Simulation summary

DFT (PBEsol) run on CrNi₃ (P6₃/mmc), neutral Ni vacancy, supercell size: 24 atoms, chemical potential limit: Ni-rich finished: ΔE_f = 1.92 eV
HISS run on Fe₃Ni₄Ga (Fmmm) finished: calculated band gap = 0.00 eV
r2SCAN+rVV10 run on Mg₃Y₃Ir₂Al (P31m), Ag-on-Ir substitution, sublattice concentration 1/6 finished: DOS within ~0.4 eV of E_F = 0.599 states/eV per atom
MS-PBEl run on YNi2Al2 (I4/mmm), neutral Al-on-Ni antisite (4-fold site), 30-atom cell finished: DOS within ~0.4 eV of E_F = 0.664 states/eV per atom